When EuF3 (space group Pnma) is calculated with DFT-r2SCAN, the magnetic moment is 1.50 μB/atom.
When a thin film exposing the (110) face of Mn3MoTi2 (approximately 8 Å thick) is calculated with DFT-r2SCAN (remark: doubtful), the magnetic moment is 0.62 μB/atom.
When an ultrathin sheet of V2SnPtSe8 (space group C2/m) (1L nanosheet) is calculated with rVV10, the magnetic moment is 0.18 μB/atom.
We ran DFT-r2SCAN on SnGaFe12 (space group P2/m) and found that its magnetic moment is 2.20 μB/atom.
We ran DFT-r2SCAN on the (110) surface of RhCo2Ni2Al5 (space group P4/mmm) (6.1 Å film) and found that its magnetic moment is 0.15 μB/atom.
When the (100) surface of melilite-type CuBa2Ge2O7 (4.2 Å thick film) is calculated with r2SCAN+rVV10, the magnetic moment is 0.08 μB/atom.
When a thin film exposing the (110) face of WFe5Si4 (around 8 Å in thickness, indices relative to the ordered structure's axes, outermost Fe exchanged for Cr) is calculated with DFT-PBEsol (remark: doubtful), the magnetic moment is 0.18 μB/atom.
We ran DFT-HSE06 on the (010) surface of Ni3TlO6 (space group C2/m) (16.9 Å thick film) and found that its magnetic moment is 0.10 μB/atom.
We ran r2SCAN+SOC on Zn3Pt2Pd2Mn (space group Pmmm) and found that its magnetic moment is 0.58 μB/atom.
When FeYF6 (space group Fm-3m) is calculated with HISS, the magnetic moment is 0.62 μB/atom.
When Ni8V (space group I4/mmm) is calculated with DFT-PBEsol, the magnetic moment is 0.14 μB/atom.
We ran DFT-r2SCAN on the (10-10) surface of RuPdF6 (space group R-3) (5.8 Å thick film) and found that its magnetic moment is 0.25 μB/atom.
We ran r2SCAN+SOC on Pd4Fe (space group I4/m) and found that its magnetic moment is 0.91 μB/atom.
We ran DFT-r2SCAN on CrK3H6 (space group Fm-3m) and found that its magnetic moment is 0.30 μB/atom.
When In2Cd3Rh6Mn (space group Cmmm) is calculated with DFT-r2SCAN, the magnetic moment is 0.40 μB/atom.
We ran DFT-PBEsol on the (001) surface of orthorhombic FeB4 (6.0 Å thick film) and found that its magnetic moment is 0.10 μB/atom.
When a (11-20) film of CoNiCu3 (about 7 Å thick, with Ru for the outermost Co) is calculated with DFT-r2SCAN, the magnetic moment is 0.44 μB/atom.
When CoAgCuCa2O2S2 (space group I-4m2) is calculated with DFT-PBEsol, the magnetic moment is 0.20 μB/atom.
When the (001) surface of MnTi4Se8 (space group F-43m) (5.2 Å thick film) is calculated with DFT-r2SCAN, the magnetic moment is 0.54 μB/atom.
We ran rVV10+U on the (111) surface of UCs2Br6 (space group Fm-3m) (6.4 Å thick film) and found that its magnetic moment is 0.22 μB/atom.
We ran DFT-r2SCAN on the (11-20) surface of Co2AgAl (space group P-6m2) (4.0 Å film) and found that its magnetic moment is 0.90 μB/atom.
When the (100) surface of MnCo4Ni8 (space group C2/m) (3.9 Å film) is calculated with DFT-HSE06, the magnetic moment is 1.51 μB/atom.
When Cr2MnO8 (space group P-3) is calculated with rVV10, the magnetic moment is 0.27 μB/atom.
When the (100) surface of Ni2Pt3Co (space group C2/m) (6.5 Å thick film) is calculated with rev-vdW-DF2, the magnetic moment is 0.78 μB/atom.